DFT results

orthorhombic K2GdBr5 (#62) by DFT-HSE06 => calculated band gap 5.1 eV
La2ThSiTe3 (P212121) by DFT-HSE06 => calculated least direct gap 0.44 eV
monoclinic AgUVO6 (#14), nitrogen at the oxygen position by r2SCAN, against HSE06's band edges => defect's donor level, below the conduction-band bottom 2.52 eV, dopant acceptor level above the valence-band top 1.39 eV, defect's deepest level, from the nearer band edge 1.39 eV
monoclinic SrSi4O9 (#4) by an optimally tuned hybrid (PBE-based, with a spin-orbit correction) => calculated excess of the least direct gap over the band gap, by the optimally tuned hybrid 0.10 eV
triclinic K3Na3LiAl3Ge2O12(111) (#1) by DFT-r2SCAN => surface energy 0.9 J/m2
orthorhombic FeTi5Sn2O16 (#47) by r2SCAN+U => calculated band gap 0.3 eV
triclinic EuMg3(BF4)8 (#1) by DFT-HSE06 => calculated least direct gap 4.54 eV
orthorhombic MgRh2IrSnGe (#62) by DFT-r2SCAN => volume 16 Å³/atom